Simulation summary

[DFT-HSE06] SnZnSSe, sheet: calculated smallest direct gap = 1.168 eV